Simulation summary

Crystal; Symmetry; Case; Method; Remark; Result
cubic NiAl; Pm-3m; (001)[100] shear loading, all other σij = 0; r²SCAN; past the first instability in r2SCAN; effective elastic constant of the slowest sound wave at shear strain γ = 19.2% 4.6 GPa
baddeleyite-type HfO2; -; gold at the hafnium position (Au(Hf)), charge state -3, off-site Au (interstitial–vacancy-like), free-carrier scattering neglected, defect concentration 1×10²⁰ cm⁻³; HSE06 (partly with r2SCAN force constants) + T-matrix and Boltzmann transport; "the same calculation in r2SCAN missed its lab check on dopants that give free carriers; the defect's scattering is probably a little low; the host's anharmonic force constants fit less well than usual"; "defect contribution to the mean phonon scattering rate at 1.5 THz 72 ns⁻¹; defect contribution to the mean phonon scattering rate at 2 THz 150 ns⁻¹; defect contribution to the mean phonon scattering rate at 3 THz 120 ns⁻¹; defect contribution to the mean phonon scattering rate at 4 THz 110 ns⁻¹; defect contribution to the mean phonon scattering rate at 6 THz 140 ns⁻¹; defect contribution to the mean phonon scattering rate at 8 THz 160 ns⁻¹"
adsorbate-free Si(111) (2×2) surface with adatoms and rest atoms; -; "surface Si atom (bonded to 3 Si, and to C of the adsorbate; 0.1 Å above the adsorbate-free surface's top heavy atom) beside reacted CO (inserted into a surface Si-Si bond), adsorbate coverage of 0.65 per nm²"; PBEsol ΔSCF on r2SCAN+rVV10 geometries; "the real surface's full reconstruction is left out; other products may be lower"; "Si 2p3/2 binding energy (referenced to the vacuum level of the adsorbate-free surface, calibrated to one measured line) 104.65 eV; ΔEB(Si 2p3/2) relative to the substrate line 0.42 eV"
monolayer MoS2, after adsorbing 5.7 H per nm²; -; 1.40 nm² cell; r2SCAN+rVV10; "a rebuilt layer, which a real surface needn't reach; its electronic state is in doubt"; N_broken (back bonds, per cell) 7